HSE03 run on zirconium titanate (space group I-4m2), (100) slab, 7.8 Å thick layer finished: VBM depth below vacuum = 7.68 eV
LDA run on MgZnAl4O8 (space group F-43m) finished: max. Γ phonon freq. (computed cell) = 772.9 cm^-1
HSE06 run on platinum disulfide, neutral sulfur on the platinum site in a sheet, 36 atoms per supercell finished: electron affinity χ = 4.51 eV
PBEsol run on zirconium silicon sulfide (space group P4/nmm), (100) slab, 7.0 Å thick layer finished: VBM depth below vacuum = 4.77 eV
PBE+D3(BJ) run on Zr2S3Se (space group P3m1), neutral zirconium self-interstitial, 24 atoms per supercell finished: average DOS within approximately ±0.4 eV of the Fermi level = 0.470 states/eV per atom
PET-MAD-S 1.6 (machine-learned potential) run on Pb5S4Se (space group I4/mmm) finished: C44 = 15.05 GPa, Poisson's ratio (Voigt–Reuss–Hill average) = 0.293, isotropic aggregate V_P = 3.437 km/s, transverse elastic wave velocity in the polycrystal = 1.859 km/s, Θ_D (elastic) = 205.1 K
PET-OMat-S (machine-learned potential) run on InB2Al3P6 (space group Cm) finished: enthalpy of formation = -0.29 eV per atom
PBE run on Ga4AlAs5 (space group R3m), Sn substituting for Ga (site 1 of 4), 1 in 12 finished: a = 4.118 Å, cell length c = 50.15 Å, doped-site bond distance d_avg, averaged over the 4 nearest neighbours = 2.673 Å, atomic volume change ΔΩ/Ω_0 = 2.642 %
PBEsol run on Ti2NO (space group R-3m), (11-20) slab, 7.5 Å thick layer finished: electron work function = 3.16 eV
PBEsol run on SrCaPCl (space group P4/mmm), (110) slab, 15.2 Å thick layer finished: computed direct band gap = 0.476 eV
MACE-MPA-0 (machine-learned potential) run on SnGe (space group Imm2) finished: cell volume per atom = 29.2 Å³ per atom
PBE+D3(BJ) run on wurtzite GaP (space group P63mc), (10-10) surface, 6.7 Å film finished: electron affinity χ = 3.68 eV; vs measured: GaP (zincblende, F-43m): electron affinity 3.8 eV (298 K)